{"formula": "CH2OH adsorbed on the (111) face of rhodium with an existing adlayer of 1.9 acac/nm²", "case": "1.57 nm² cell, acac: acetylacetonate", "xc": "rev-vdW-DF2", "smallest bond length between C of the adsorbate and Rh of the surface [Å]": 2.07, "smallest bond length between O of the adsorbate and Rh of the surface [Å]": 2.23, "d(C–H) in the adsorbate [Å]": 1.10, "d(C–O) in the adsorbate [Å]": 1.45, "d(O–H) in the adsorbate [Å]": 1.00}